Computed values

We ran DFT-r2SCAN on an O atom (bonded to 2 Ga and 1 Zn; 3.69 Å from the defect) at interstitial H (charge +1; as a hydroxyl; nearest metals Ga at 2.3 Å, Zn at 2.3 Å, Ga at 2.4 Å, Ga at 2.6 Å and Zn at 2.8 Å) in gallium zinc oxide (amorphous, 1 Ga per 1 Zn) (remark: such values missed their lab check; a learned potential made the glass) and found that its ¹⁷O quadrupole coupling constant (C_Q) is 5.24 MHz and its EFG tensor asymmetry is 0.40.